Sr3TiAl2O9 (#164), +0.5% (0001) biaxial strain by PBEsol => density of states within about 0.4 eV of the Fermi energy 0.564 states/eV per atom, energy relative to the unstrained structure 0.601 meV atom⁻¹, mean biaxial stress (tension positive) 1.648 GPa
Ba3SrCu2O4Se2 (#107) by LDA+U => density of states within about 0.4 eV of the Fermi energy 0.365 states/eV per atom
La4PdPtSi6 (#5) by OFR2 => density of states within about 0.4 eV of the Fermi energy 0.473 states/eV per atom, energy relative to the composition-weighted average of La2PdSi3 and La2PtSi3 in their Imm2 forms -0.479 meV atom⁻¹
Ge2Si3C2 (#160) by GFN1-xTB (tight binding) => density of states within about 0.4 eV of the Fermi energy 0.134 states/eV per atom
TiTaNb4N6 (P-6m2) by LDA => density of states within about 0.4 eV of the Fermi energy 0.286 states/eV per atom
Ti6ZrMoC4 (#160) by SOGGA => density of states within about 0.4 eV of the Fermi energy 0.666 states/eV per atom
Zr4Ta4CuAu3 (I4mm) by r2SCAN+D3(BJ)-ATM => density of states within about 0.4 eV of the Fermi energy 0.782 states/eV per atom
YSc2InN (#123) by HSE06 => density of states within about 0.4 eV of the Fermi energy 0.404 states/eV per atom
Sr3Ca3Pt3Ag2Au (#5), +1.2% (100) biaxial strain by HSE06 => density of states within about 0.4 eV of the Fermi energy 0.343 states/eV per atom, energy relative to the unstrained structure 2.188 meV atom⁻¹, mean biaxial stress (tension positive) 1.049 GPa
LaZnHfAs3 (#11) by PBEsol => density of states within about 0.4 eV of the Fermi energy 0.153 states/eV per atom, Hill shear modulus 43.55 GPa, VRH-averaged elastic modulus E 108.8 GPa, ν_H 0.249, polycrystalline longitudinal elastic wave velocity v_l 4.132 km s⁻¹, polycrystalline shear wave velocity 2.388 km s⁻¹
ZrNbSn (I4/mmm) by HSE06 => density of states within about 0.4 eV of the Fermi energy 0.463 states/eV per atom
TaNbMo8 (P-1) by optB88-vdW => density of states within about 0.4 eV of the Fermi energy 0.550 states/eV per atom
Hf2Ti2SSe7 (#156), -1% (0001) biaxial strain by r2SCAN => density of states within about 0.4 eV of the Fermi energy 0.192 states/eV per atom
Pd2InF8 (C2/m) by r2SCAN => density of states within about 0.4 eV of the Fermi energy 0.224 states/eV per atom
In6Al2N5As3 (#8) by HSE06 => density of states within about 0.4 eV of the Fermi energy 0.056 states/eV per atom
Sr2Ir (#225) by BLYP => density of states within about 0.4 eV of the Fermi energy 0.684 states/eV per atom
MnCu (#123), in the MnPd lattice by HISS => density of states within about 0.4 eV of the Fermi energy 0.327 states/eV per atom, highest phonon frequency at q = 0 for the cell used in the calculation 193.1 cm-1, largest atomic spin magnetic moment 4.655 μB
HfTa2Pt2S10 (C2/m), +1.5% biaxial strain in the (100) plane, other dimensions held by TM => density of states within about 0.4 eV of the Fermi energy 0.318 states/eV per atom
Pb2PtSeS2 (#15) by HSE06 => density of states within about 0.4 eV of the Fermi energy 0.247 states/eV per atom
BaPt5 (#191) by r2SCAN => density of states within about 0.4 eV of the Fermi energy 0.646 states/eV per atom
L12 Ni3Ge by HSE06 => density of states within about 0.4 eV of the Fermi energy 0.435 states/eV per atom
Sr2Pt2Si3Ge3 (C2) by SG4 => density of states within about 0.4 eV of the Fermi energy 0.301 states/eV per atom, energy relative to the composition-weighted average of SrPtGe3 and SrPtSi3 in their I4mm forms 6.013 meV atom⁻¹
Ba2HgBiSb (#11) by TASK => density of states within about 0.4 eV of the Fermi energy 0.190 states/eV per atom
In3GaNP2As (#6) by PBEsol => density of states within about 0.4 eV of the Fermi energy 0.047 states/eV per atom, highest phonon frequency at q = 0 for the cell used in the calculation 531.0 cm-1, energy relative to the composition-weighted average of In4NP2As and Ga4NP2As in their Pmm2 forms 0.268 meV atom⁻¹